Simulation summary

Compound & Symmetry & System & Method & Remark & Result \\
\hline
initially adsorbate-free Cu(111) slab with I added at an areal density of 1.5 nm⁻² & - & recoil ejection of CuI from the surface, kick along the outward normal to the group CuI as a whole with ligands that it shared with its neighbours, which has 9 Cu-Cu and 2 I-Cu bonds to the surface and whose Cu lies 2.22 Å below the highest atom, 0.66 nm² cell at 0 K & r²SCAN molecular dynamics & not checked against measurements & outward kinetic energy left to the CuI once it has escaped (estimated after a recoil of 5.343 eV) 0.11 eV; outward kinetic energy left to the CuI once it has escaped (estimated after a recoil of 7.077 eV) 2.02 eV \\
a-In-Zn-O (cation ratio In:Zn = 1:2) & - & O atom (neighbours In at 2.05 Å (which has 4 O), In at 2.15 Å (5 O), In at 2.27 Å (5 O); 2.35 Å from the defect) at an O vacancy (charge +2; the missing O was bonded to 2 In and 2 Zn; nearest metals Zn at 2.2 Å, In at 2.5 Å, Zn at 2.6 Å, In at 2.6 Å and Zn at 3.3 Å) & LAK ΔSCF on r²SCAN geometries & not checked against measurements; a learned potential made the glass; without the cell's charged background, about 0.2 eV higher per unit of positive charge & core-level O 1s binding-energy shift (relative to its element's mean in the defect-free film) 0.04 eV \\
the gas-phase dissociative ionization e⁻ + MgCp(iPr) → Mg(iPr)⁺ + Cp + 2 e⁻ & - & - & PBE0-D3(BJ)//ωB97X-D3(BJ) & not checked against measurements & thermochemical threshold energy at 0 K 9.79 eV \\
amorphous SiO$_2$ bearing 2.1 trimethylsiloxy groups and 2.1 OH groups per nm² & - & etch step (*O)3Si(OSi(CH3)3) + HF(g) + HF(g) → (*O)3SiF + HF(g) + Si(CH3)3(OH)(g) (HF replacing OSi(CH3)3, with a second HF as the proton's relay), scission of the 1.59 Å bond at the Si with starting Si-O bonds of 1.59, 1.61, 1.65 and 1.65 Å, in-plane cell area 1.45 nm² & r²SCAN+rVV10 & this method missed its lab check on barriers; one patch of a glass that a learned potential made; one site of one small amorphous model & activation barrier (from the adsorbed state) 0.79 eV; transition-state energy (relative to the separated reactants) -0.22 eV; overall barrier (largest rise from any state to a later one, desorption included) 1.11 eV \\
bulk layered hexagonal (P63/mmc) ZnO & - & - & one-shot HSE06 on r²SCAN+rVV10 orbitals and geometries & not checked against measurements & energy relative to the bulk wurtzite (P63mc) phase 130.2 meV per cation \\
MgCp2 adsorbed on fluorinated anatase TiO2(101), with 5.2 terminal F and 5.2 bridging F per nm² & - & non-dissociative adsorption, θ = 0.86 nm⁻² & r²SCAN+rVV10 & partly dissociated, with a bond stretched by over 18%; the gap nearly closes, so it's sensitive to the cell and method & net Bader charge on the adsorbate 1.00 e; vacuum level shift on adsorption -1.35 eV; magnitude of the adsorbate's Hirshfeld spin moment 1.00 μB \\
the gas-phase ligand exchange Si(CH3)3(N(CH3)2) + GeH4 → SiH(CH3)3 + GeH3N(CH3)2 & - & - & transition-state theory with Eckart tunneling on PBE0-D3(BJ)//ωB97X-D3(BJ) & not checked against measurements & log10 of the rate constant in cm³ molecule⁻¹ s⁻¹ (100 °C, high-pressure limit) -37.6; log10 of the rate constant in cm³ molecule⁻¹ s⁻¹ (200 °C, high-pressure limit) -32.7; log10 of the rate constant in cm³ molecule⁻¹ s⁻¹ (300 °C, high-pressure limit) -29.6; log10 of the rate constant in cm³ molecule⁻¹ s⁻¹ (400 °C, high-pressure limit) -27.3 \\
boron carbide & #8 & interstitial manganese, at the chemical-potential limit giving the lowest formation energy, Δμ(Mn) = -0.91 eV (elemental reference) & r²SCAN with HSE06 band edges & a lower state may be missing; an unsure finite-size correction; not checked against measurements & formation energy with Fermi level at valence band top (charge +3) 2.12 eV \\
the gas-phase protolysis RhCl(PF3)2 + (CH3)2NNH2 → Rh(CH3N(CH3)NH)(PF3)2 + HCl & - & - & r²SCAN-D4//ωB97X-D3(BJ) & the same calculation in ωB97M-V missed its lab check on transition metals' reaction enthalpies & reaction enthalpy at 298 K -27.3 kJ/mol \\
AlN & P63mc & ordered alloy with O on 1 of 8 N sites, wurtzite structure, neutral Al8N7O cell of symmetry P1, in tension along [0001], other stresses relaxed & r2SCAN & the cell distorts with no load, and only one orientation of that was followed; a metastable form, as the cell has a lower one with no load; on a coarse k-mesh that may miss the band edges & band gap (from the highest filled to the lowest empty level, so zero if the guest adds carriers, at r2SCAN's highest stress) 0.00 eV \\
o-hafnia & #29 & substitutional magnesium on the hafnium site, charge -1, spin 1/2, about C1 symmetry, nucleus: Mg with 6 O at 2.10 to 2.22 Å, part of the defect, 2.11 Å from the atom with the most spin & HSE06 & this charge is never the stable one; the electron may be partly the host's own; the isotropic part lacks core polarization & isotropic ²⁵Mg hyperfine coupling a 2.64 MHz; axial ²⁵Mg hyperfine coupling b (A∥ = a + 2b) -0.25 MHz \\
amorphous In-Ga-Zn-O (In:Ga:Zn = 1:4:1) & - & O atom (bonded to 2 Ga and 1 Zn; to 2 Ga and 2 Zn without the defect; 2.62 Å from the defect) at an O vacancy holding one H (charge -1; as H on metal; the missing O was bonded to 1 In, 1 Ga and 2 Zn; nearest metals Zn at 1.9 Å, Zn at 2.0 Å, Ga at 2.2 Å, In at 2.2 Å and Ga at 3.4 Å) & HSE06 on r²SCAN geometries & such values missed their lab check; a learned potential made the glass; metals trap two of the electrons, and in HSE06 such forms are almost never as stable as charge +1; includes a lasting rearrangement of the glass & quadrupole coupling C_Q of ¹⁷O 5.09 MHz \\